First-principles data

Q: What does GGA-PBEsol give for the (11-20) surface plane of V4C2PS (No. 187) (7.6 Å film)?
A: The surface energy σ is 2.47 J/m².

Q: What does r²SCAN+rVV10 give for S-site Ge in chalcopyrite copper gallium disulfide (No. 122) (1 in 16) (remark: doubtful)?
A: The net spin magnetization integrated over the cell is 0.222 μ_B and the largest single-site spin moment (m_max) is 0.053 μ_B.

Task: estimate the r²SCAN result for Ti3WSi4 (Pmmm).
Answer: unit-cell parameter a 3.516 Å, cell length b 4.384 Å, unit-cell edge length c 7.491 Å, density 6.326 g/cc, average nearest-neighbor distance ⟨dNN⟩ 2.565 Å and mean separation ⟨d⟩ between tungsten and its 12 closest neighbors 2.754 Å

Q: What does BLYP give for HfTa2Al2 intermetallic (No. 127)?
A: The N(E) within ~0.2 eV of EF is 0.565 states/eV per atom.

Q: What does HSE give for the (010) surface plane of HgZn2Te3 (mercury zinc telluride) (No. 9) (13.2 Å film)?
A: The EA is 3.71 eV.

Task: estimate the GGA-PBEsol result for Sr-site K (10-fold site) in strontium oxychloride (No. 186) (1 in 16).
Answer: net spin magnetization integrated over the cell 1 μ_B and largest single-site spin moment (m_max) 0.477 μ_B

Q: What does PET-MAD-S 1.6 (machine-learned potential) give for Ga2Al6As6BiSb (No. 8)?
A: The ΔEf is -0.40 eV per atom.

Task: estimate the GAM result for SrPd2In intermetallic (No. 194) (remark: doubtful: it includes the strain energy of another functional's geometry).
Answer: ΔEf -0.41 eV per atom

Q: What does EAM (force field) give for Co2Pt3NiAu2 intermetallic (No. 2) (remark: doubtful: it relaxed to a cell whose proportions differ from the given one's by over 8%)?
A: The volume per atom is 13.7 Å³ per atom.

Q: What does HSE06+D3(BJ) give for S-site Cl in LaSAt (No. 166) (1 in 8) (remark: doubtful: it includes the strain energy of another functional's geometry)?
A: The substitution energy is 0.94 eV.

Task: estimate the r²SCAN result for CsRbIn2As2O (No. 8).
Answer: bulk modulus B 27 GPa

Task: estimate the r²SCAN result for Sr2Pd3 intermetallic (No. 64).
Answer: calculated electronic band gap 0.00 eV